free-standing 2H-MoSe2 monolayer containing Cl_Se next to V_Se in the opposite Se sublayer | r²SCAN+rVV10 (remark: not checked against measurements) | binding energy (positive if they attract) (between neutral defects): 0.70 eV
amorphous indium gallium oxide with an atomic In:Ga ratio of 2:1, O atom (bonded to 3 In at 2.12 to 2.15 Å), no defects, quench #5 | LAK on r²SCAN geometries (remark: such values missed their lab check; a learned potential made the glass) | quadrupole coupling C_Q of ¹⁷O: 4.38 MHz